{"compound": "β-Si3N4(0001) with 6.0 OH and 6.0 NH per nm²", "system": "etch step (*N)2(*NH)SiF + HCl(g) → (*N)(*NH)SiClF + *NH (HCl breaking the Si-N back bond (to *N)), 1.50 nm² cell", "method": "HSE06-D3(BJ)//r2SCAN+rVV10 with a ωB97M-V cluster correction", "remark": "not checked against measurements; the surface is metastable, as it has a lower form", "binding energy of the reactant to the surface (negative if bound) [eV]": -0.27, "ΔE (separated reactants → product) [eV]": 1.20}
{"compound": "α-cristobalite SiO2(101) terminated by 4.9 non-geminal single silanol groups per nm²", "system": "reaction O-H* + SiMe3(OMe) → O-SiMe3* + MeOH (first ligand exchange), 1.63 nm² surface cell", "method": "rev-vdW-DF2//r2SCAN+rVV10", "remark": "not checked against measurements", "binding energy before reaction (negative if bound) [eV]": -0.79, "net reaction energy including product desorption, from separated reactants to separated products [eV]": -0.40, "reaction energy to the adsorbed product state, referenced to the separated reactants, before desorption [eV]": -1.17, "energy cost of desorbing the gaseous product from the surface [eV]": 0.77}
{"compound": "(2×1)-reconstructed Si0.5Ge0.5(100) surface with each dimer atom capped by a single hydrogen atom", "system": "reaction Si-H* + BCl3 → Si-BCl2* + HCl (ligand exchange on a hydrogen-ended surface), 1.22 nm² surface cell", "method": "ωB97M-V//r2SCAN+rVV10 with a CCSD(T) cluster correction", "remark": "not checked against measurements; one random arrangement of the alloy", "binding energy before reaction (negative if bound) [eV]": -0.34, "net reaction energy including product desorption, from separated reactants to separated products [eV]": 0.49, "reaction energy to the adsorbed product state, referenced to the separated reactants, before desorption [eV]": 0.30, "energy cost of desorbing the gaseous product from the surface [eV]": 0.19}
{"compound": "H-terminated Ge(001)-(2×1) except at the reaction site", "system": "reaction SiH4(g) → SiH3* + H* (dissociative adsorption) at the two atoms of one dimer (bare Ge and bare Ge), 2.56 nm² surface cell", "method": "r2SCAN+rVV10", "remark": "not checked against measurements", "binding energy before reaction (negative if bound) [eV]": -0.33, "reaction energy ΔE, separated reactants → product [eV]": -1.70}
{"compound": "hydroxylated α-Al2O3(0001) surface (15.3 bridging OH nm⁻²)", "system": "reaction O-H* + Mo(NtBu)2(NMe2)2 → O-Mo(NtBu)2(NMe2)* + HNMe2 (first ligand exchange), 1.37 nm² surface cell", "method": "rev-vdW-DF2//r2SCAN+rVV10", "remark": "not checked against measurements", "binding energy before reaction (negative if bound) [eV]": -0.86}
{"compound": "silicon (100)-(2×1) with a single hydrogen on each dimer atom", "system": "etch step Cl2(g) → Cl (held as an anion, near the surface but with no covalent bond to it) + Cl (on a further Si and a further Si), with the surface's Si-Si parted (the first reaction of Cl2 near the Si-Si back bond of (*Si)2SiCl2; once the site has reacted with 1 HCl), 1.18 nm² surface cell", "method": "HSE06-D3(BJ)//r2SCAN+rVV10", "remark": "not checked against measurements", "initial-state adsorption energy E_ads (negative values indicate binding) [eV]": -0.31, "ΔE_rxn (separated reactants → product) [eV]": -1.36}
{"compound": "H-covered 4H-SiC(000-1) with bilayer steps, apart from the reacting sites", "system": "reaction CH3Cl(g) → CH3* + Cl* (dissociative adsorption; CH3 goes to the C atom and Cl to the Si atom) at an atom of a step's edge and a top atom bonded to it (bare Si and bare C), 2.62 nm² surface cell", "method": "HSE06-D3(BJ)//r2SCAN+rVV10", "remark": "not checked against measurements", "binding energy before reaction (negative if bound) [eV]": -0.66, "reaction energy ΔE, separated reactants → product [eV]": -4.20}
{"compound": "bare Ir(111) surface", "system": "reaction AlCl3 → AlCl2* + Cl* (dissociative adsorption), 1.02 nm² surface cell", "method": "rev-vdW-DF2//r2SCAN+rVV10", "remark": "not checked against measurements", "binding energy before reaction (negative if bound) [eV]": -1.88, "reaction energy ΔE, separated reactants → product [eV]": -1.63, "energy of the product at the best site found, relative to the separated reactants [eV]": -1.84}
{"compound": "monolayer WS2", "system": "etch step ClF3(g) → ClF2 (near the surface, with no covalent bond to it) + F (on 1 S), where the ClF2 is held as an anion (ClF3 breaking its Cl-F bond), 1.39 nm² cell", "method": "RPBE//r2SCAN+rVV10", "remark": "not checked against measurements", "binding energy of the reactant to the surface (negative if bound) [eV]": 0.07, "ΔE (separated reactants → product) [eV]": 0.34}
{"compound": "HfF4(100)", "system": "ligand transfer F* + Hacac → acac* + HF, which hands acac to a top Hf atom (originally bonded to 6 F), 1.52 nm² cell", "method": "HSE06-D3(BJ)//r2SCAN+rVV10", "remark": "not checked against measurements", "initial-state adsorption energy E_ads (negative values indicate binding) [eV]": -1.89, "reaction energy ΔE = E(separated products) − E(separated reactants) [eV]": -1.14, "reaction energy to the adsorbed products, referenced to the separated reactants, excluding desorption [eV]": -1.46, "desorption energy of the gaseous reaction product [eV]": 0.32, "energy change of reaction at infinite separation of reactants and products, using the lowest-energy form of the surface found [eV]": -1.23}
{"compound": "hydroxylated anatase TiO2(001) with 4.7×10¹⁴ cm⁻² terminal OH groups", "system": "reaction OH* + CF3COOH → O2CCF3* + H2O (surface group's replacement), 1.28 nm² surface cell", "method": "rev-vdW-DF2//r2SCAN+rVV10", "remark": "not checked against measurements", "binding energy before reaction (negative if bound) [eV]": -0.83, "net reaction energy including product desorption, from separated reactants to separated products [eV]": 0.06, "reaction energy from separated reactants to separated products, best site found [eV]": -0.04, "reaction energy to the adsorbed product state, referenced to the separated reactants, before desorption [eV]": -0.60, "energy cost of desorbing the gaseous product from the surface [eV]": 0.66}
{"compound": "GaAs(100)-(2×2), ending in As dimers with one H each", "system": "etch step *AsH + HF(g) → F (on 2 Ga) + *AsH-H (HF splitting its H-F bond), 1.28 nm² surface cell", "method": "ωB97M-V//r2SCAN+rVV10", "remark": "not checked against measurements", "initial-state adsorption energy E_ads (negative values indicate binding) [eV]": -0.29, "ΔE_rxn (separated reactants → product) [eV]": -0.23}